Calculations on Mn5Os3 (space group Cmmm) with r²SCAN yield an elongation of the equilibrium crystal shape of 1, a flatness of the minimum-surface-energy crystal shape of 1.03, an area-weighted mean surface energy from the Wulff construction of 2.403 J m⁻², a formation energy ΔE_f for a 5 nm crystallite of 0.178 eV/atom and a sphericity (Wulff construction) of 0.95. Calculations on BiSb3Te6 (space group R3m, no. 160) with r²SCAN+D4 yield an elongation of the equilibrium crystal shape of 1. Calculations on Sc6FeTe2 (space group P-62m, no. 189) with r²SCAN yield an elongation of the equilibrium crystal shape of 1.46, a flatness of the minimum-surface-energy crystal shape of 1, a percentage of total facet area from the dominant form in the equilibrium morphology of 62 %, an area-weighted mean surface energy from the Wulff construction of 0.927 J m⁻², a formation energy ΔE_f for a 5 nm crystallite of -0.485 eV/atom and a sphericity (Wulff construction) of 0.91. With r²SCAN+rVV10, we obtain for Fe6Ge5 (space group C2/m, no. 12) an elongation of the equilibrium crystal shape of 1.08, a flatness of the minimum-surface-energy crystal shape of 1.078, a percentage of total facet area from the dominant form in the equilibrium morphology of 21 %, an area-weighted mean surface energy from the Wulff construction of 1.55 J m⁻², a formation energy ΔE_f for a 5 nm crystallite of 0.179 eV/atom and a sphericity (Wulff construction) of 0.95. Calculations on Sc2BiO (space group P4/nmm) with r²SCAN yield an elongation of the equilibrium crystal shape of 1, a flatness of the minimum-surface-energy crystal shape of 1.464, a percentage of total facet area from the dominant form in the equilibrium morphology of 38 %, an area-weighted mean surface energy from the Wulff construction of 0.74 J m⁻², a formation energy ΔE_f for a 5 nm crystallite of -1.888 eV/atom and a sphericity (Wulff construction) of 0.89. Calculations on Hf5ZrN4 (space group C2/m) with r²SCAN yield an elongation of the equilibrium crystal shape of 1.03, a flatness of the minimum-surface-energy crystal shape of 1.028, a percentage of total facet area from the dominant form in the equilibrium morphology of 60 %, an area-weighted mean surface energy from the Wulff construction of 1.77 J m⁻², a formation energy ΔE_f for a 5 nm crystallite of -1.314 eV/atom and a sphericity (Wulff construction) of 0.84. Calculations on Y5InSe4 (space group I4/m, no. 87) with r²SCAN+rVV10 yield an elongation of the equilibrium crystal shape of 1.01, a flatness of the minimum-surface-energy crystal shape of 1, an area-weighted mean surface energy from the Wulff construction of 0.79 J m⁻², a formation energy ΔE_f for a 5 nm crystallite of -1.594 eV/atom, a sphericity (Wulff construction) of 0.83 and an A({001})/A_total from the Wulff construction of 32.6 %. Calculations on tetragonal barium tungstate with r²SCAN yield an elongation of the equilibrium crystal shape of 1, a flatness of the minimum-surface-energy crystal shape of 1.18, a percentage of total facet area from the dominant form in the equilibrium morphology of 44 %, an area-weighted mean surface energy from the Wulff construction of 0.52 J m⁻², a formation energy ΔE_f for a 5 nm crystallite of -2.805 eV/atom and a sphericity (Wulff construction) of 0.93. Calculations on InAlO3 (space group P63/mmc) with r²SCAN (remark: with most of the surface rearranged) yield an elongation of the equilibrium crystal shape of 1.31, a flatness of the minimum-surface-energy crystal shape of 1, a percentage of total facet area from the dominant form in the equilibrium morphology of 52 %, an area-weighted mean surface energy from the Wulff construction of 1.285 J m⁻², a formation energy ΔE_f for a 5 nm crystallite of -2.434 eV/atom and a sphericity (Wulff construction) of 0.92. With r²SCAN, we obtain for ε-titanium monoxide an elongation of the equilibrium crystal shape of 1, a flatness of the minimum-surface-energy crystal shape of 1.158, a percentage of total facet area from the dominant form in the equilibrium morphology of 57 %, an area-weighted mean surface energy from the Wulff construction of 1.79 J m⁻², a formation energy ΔE_f for a 5 nm crystallite of -2.656 eV/atom and a sphericity (Wulff construction) of 0.93. With r²SCAN+rVV10, we obtain for CoNbO4 (space group C2/m) an elongation of the equilibrium crystal shape of 1.118, a flatness of the minimum-surface-energy crystal shape of 1.07, a percentage of total facet area from the dominant form in the equilibrium morphology of 28 %, an area-weighted mean surface energy from the Wulff construction of 1.38 J m⁻², a formation energy ΔE_f for a 5 nm crystallite of -2.096 eV/atom and a sphericity (Wulff construction) of 0.88. Calculations on SrPt3ZnB (space group P6/mmm, no. 191) with r²SCAN yield an elongation of the equilibrium crystal shape of 1, a flatness of the minimum-surface-energy crystal shape of 1.03, a percentage of total facet area from the dominant form in the equilibrium morphology of 43 %, an area-weighted mean surface energy from the Wulff construction of 1.389 J m⁻², a formation energy ΔE_f for a 5 nm crystallite of -0.633 eV/atom and a sphericity (Wulff construction) of 0.96. With r²SCAN, we obtain for YHf3N4 (space group P6_3/mmc, no. 194) an elongation of the equilibrium crystal shape of 1.24, a flatness of the minimum-surface-energy crystal shape of 1, a percentage of total facet area from the dominant form in the equilibrium morphology of 56 %, an area-weighted mean surface energy from the Wulff construction of 1.967 J m⁻², a formation energy ΔE_f for a 5 nm crystallite of -1.713 eV/atom and a sphericity (Wulff construction) of 0.92. Calculations on Sn3Te4 (space group R-3m, no. 166) with r²SCAN+rVV10 yield an elongation of the equilibrium crystal shape of 1, a flatness of the minimum-surface-energy crystal shape of 2.155, a percentage of total facet area from the dominant form in the equilibrium morphology of 42 %, an area-weighted mean surface energy from the Wulff construction of 0.29 J m⁻², a formation energy ΔE_f for a 5 nm crystallite of -0.169 eV/atom and a sphericity (Wulff construction) of 0.84. Calculations on Y2IrTe (space group R-3m) with r²SCAN+rVV10 yield an elongation of the equilibrium crystal shape of 1, a flatness of the minimum-surface-energy crystal shape of 1.053, an area-weighted mean surface energy from the Wulff construction of 0.86 J m⁻² and a formation energy ΔE_f for a 5 nm crystallite of -0.950 eV/atom. Calculations on τ-boride V2Co21B6 with r²SCAN yield an elongation of the equilibrium crystal shape of 1, a flatness of the minimum-surface-energy crystal shape of 1, an area-weighted mean surface energy from the Wulff construction of 2.778 J m⁻², a formation energy ΔE_f for a 5 nm crystallite of 0.036 eV/atom and a sphericity (Wulff construction) of 0.98. Calculations on Dy2NiSi2 (space group C2/m, no. 12) with r²SCAN+rVV10 yield an elongation of the equilibrium crystal shape of 1.16, a flatness of the minimum-surface-energy crystal shape of 1.186, a percentage of total facet area from the dominant form in the equilibrium morphology of 26 %, an area-weighted mean surface energy from the Wulff construction of 1.54 J m⁻², a formation energy ΔE_f for a 5 nm crystallite of -0.660 eV/atom and a sphericity (Wulff construction) of 0.92. With r²SCAN+rVV10, we obtain for CdIn2SnAs4 (space group I-42m, no. 121) an elongation of the equilibrium crystal shape of 1.01, a flatness of the minimum-surface-energy crystal shape of 1, an area-weighted mean surface energy from the Wulff construction of 0.717 J m⁻², a formation energy ΔE_f for a 5 nm crystallite of -0.110 eV/atom and a sphericity (Wulff construction) of 0.94. With r²SCAN+U, we obtain for cesium tetrafluoromanganate(II) (space group I4/mmm, no. 139) an elongation of the equilibrium crystal shape of 1, a flatness of the minimum-surface-energy crystal shape of 2.62, a percentage of total facet area from the dominant form in the equilibrium morphology of 59 %, an area-weighted mean surface energy from the Wulff construction of 0.22 J m⁻², a formation energy ΔE_f for a 5 nm crystallite of -2.962 eV/atom and a sphericity (Wulff construction) of 0.75. With r²SCAN, we obtain for Sr3MoN4 (space group C2/c, no. 15) an elongation of the equilibrium crystal shape of 1.154, a flatness of the minimum-surface-energy crystal shape of 1.12, a percentage of total facet area from the dominant form in the equilibrium morphology of 44 %, an area-weighted mean surface energy from the Wulff construction of 0.84 J m⁻², a formation energy ΔE_f for a 5 nm crystallite of -0.990 eV/atom and a sphericity (Wulff construction) of 0.88. Calculations on dititanium nitride (space group P4/mmm, no. 123) with r²SCAN yield an elongation of the equilibrium crystal shape of 1.24, a flatness of the minimum-surface-energy crystal shape of 1, a percentage of total facet area from the dominant form in the equilibrium morphology of 68 %, an area-weighted mean surface energy from the Wulff construction of 1.877 J m⁻² and a formation energy ΔE_f for a 5 nm crystallite of -1.145 eV/atom. With r²SCAN+U, we obtain for CaMn(CO3)2 (space group R-3, no. 148) an elongation of the equilibrium crystal shape of 1, a flatness of the minimum-surface-energy crystal shape of 1.323, a percentage of total facet area from the dominant form in the equilibrium morphology of 80 %, an area-weighted mean surface energy from the Wulff construction of 0.54 J m⁻², a formation energy ΔE_f for a 5 nm crystallite of -2.136 eV/atom and a sphericity (Wulff construction) of 0.86. With r²SCAN, we obtain for D019 Ti3In (space group P6_3/mmc, no. 194) an elongation of the equilibrium crystal shape of 1.06, a flatness of the minimum-surface-energy crystal shape of 1, a percentage of total facet area from the dominant form in the equilibrium morphology of 47 %, an area-weighted mean surface energy from the Wulff construction of 1.864 J m⁻², a formation energy ΔE_f for a 5 nm crystallite of 0.086 eV/atom and a sphericity (Wulff construction) of 0.95. With r²SCAN+rVV10, we obtain for LiZn2AlSe4 (space group I-42m) an elongation of the equilibrium crystal shape of 1.04, a flatness of the minimum-surface-energy crystal shape of 1, a percentage of total facet area from the dominant form in the equilibrium morphology of 43 %, an area-weighted mean surface energy from the Wulff construction of 0.62 J m⁻², a formation energy ΔE_f for a 5 nm crystallite of -0.921 eV/atom and a sphericity (Wulff construction) of 0.937.